{"formula": "Be₂RbBO₃F₂", "sg": "R32, no. 155", "case": "neutral B vacancy defect, 36-atom supercell", "xc": "GGA-PBE", "net spin moment of the cell [μB]": 2.999, "largest spin moment on one atom [μB]": 0.708}
{"formula": "ordered GaSe₀.₂₅S₀.₇₅", "sg": "P3m1, no. 156", "case": "Ge replacing Ga (site 3 of 4), substitution level 1/16", "xc": "PBE+D3(BJ)", "remark": "doubtful: the moment doesn't fit the electron count, so bands are partly filled on this k-mesh", "net spin moment of the cell [μB]": 0.556, "largest spin moment on one atom [μB]": 0.074}
{"formula": "ordered MoS₀.₅Se₀.₅Te", "sg": "P3m1, no. 156", "case": "Fe replacing Mo (next to 3 S and 3 Te), substitution level 1/8", "xc": "rev-vdW-DF2", "net spin moment of the cell [μB]": 2.005, "largest spin moment on one atom [μB]": 1.881}
{"formula": "HgCd₂S₃", "sg": "I4̄m2, no. 119", "case": "neutral Hg vacancy defect, +1% biaxial strain in the (001) plane, 30-atom supercell", "xc": "r²SCAN", "remark": "doubtful: the moment doesn't fit the electron count, so bands are partly filled on this k-mesh", "net spin moment of the cell [μB]": 0.895, "largest spin moment on one atom [μB]": 0.072}
{"formula": "Ga3Al3PSb5", "sg": "P3m1", "case": "neutral Al vacancy (site 1 of 3), 36-atom cell", "xc": "LDA", "remark": "doubtful: the moment doesn't fit the electron count, so bands are partly filled on this k-mesh", "net spin moment of the cell [μB]": 0.636, "largest spin moment on one atom [μB]": 0.056}
{"formula": "Al₅GaP₆", "sg": "Pm, no. 6", "case": "Se replacing P (site 6 of 6), substitution level 1/12", "xc": "AM05", "remark": "doubtful", "net spin moment of the cell [μB]": 0.316, "largest spin moment on one atom [μB]": 0.028}
{"formula": "ordered Sn₀.₅Si₀.₅O₂", "sg": "P4̄2₁m, no. 113", "case": "neutral Sn vacancy defect, 24-atom supercell", "xc": "PBEsol+D3", "net spin moment of the cell [μB]": 3.927, "largest spin moment on one atom [μB]": 0.513}
{"formula": "SiO₂", "sg": "C2, no. 5", "case": "Ga replacing Si (site 1 of 3), substitution level 1/8", "xc": "GGA-PBE", "net spin moment of the cell [μB]": 1, "largest spin moment on one atom [μB]": 0.218}
{"formula": "ScRuFe2O6", "sg": "R3", "case": "neutral O vacancy (site 2 of 2), 40-atom cell", "xc": "GGA-PBE", "remark": "doubtful", "net spin moment of the cell [μB]": 3.964, "largest spin moment on one atom [μB]": 3.391}
{"formula": "H₂PbFe₂As₂O₁₀", "sg": "C2/m, no. 12", "case": "Pt replacing Fe, 16.7% Pt doping", "xc": "GGA-PBE", "remark": "not the ground state", "net spin moment of the cell [μB]": 24, "largest spin moment on one atom [μB]": 3.718}
{"formula": "Pb₂RbPBr₂", "sg": "P6̄m2, no. 187", "case": "Ge replacing P, substitution level 1/4", "xc": "SCAN", "remark": "doubtful: the moment doesn't fit the electron count, so bands are partly filled on this k-mesh", "net spin moment of the cell [μB]": 0.555, "largest spin moment on one atom [μB]": 0.053}
{"formula": "ordered GaP₀.₇₅As₀.₂₅", "sg": "Amm2, no. 38", "case": "neutral P vacancy defect (site 2 of 2), 32-atom supercell", "xc": "PBEsol0", "remark": "doubtful", "net spin moment of the cell [μB]": 0.500, "largest spin moment on one atom [μB]": 0.053}
{"formula": "ordered Mg₀.₇₅Zn₀.₂₅O", "sg": "C2/m, no. 12", "case": "Au replacing Zn, substitution level 1/4", "xc": "mBJ", "net spin moment of the cell [μB]": 1, "largest spin moment on one atom [μB]": 0.519}
{"formula": "ordered MoSe₁.₅Te₀.₅", "sg": "P3m1, no. 156", "case": "In replacing Mo (next to 3 Se and 3 Te), substitution level 1/8", "xc": "r2SCAN+rVV10", "remark": "doubtful: the moment doesn't fit the electron count, so bands are partly filled on this k-mesh", "net spin moment of the cell [μB]": 0.873, "largest spin moment on one atom [μB]": 0.272}
{"formula": "GaBN₂", "sg": "P3m1, no. 156", "case": "neutral B vacancy defect, 36-atom supercell", "xc": "LDA", "remark": "doubtful: the moment doesn't fit the electron count, so bands are partly filled on this k-mesh", "net spin moment of the cell [μB]": 1.889, "largest spin moment on one atom [μB]": 0.469}
{"formula": "ordered Sn₀.₅Ge₀.₂₅Si₀.₂₅O₂", "sg": "Cmm2, no. 35", "case": "neutral Sn vacancy defect (site 1 of 2), 24-atom supercell", "xc": "GGA-PBEsol", "net spin moment of the cell [μB]": 3.926, "largest spin moment on one atom [μB]": 0.530}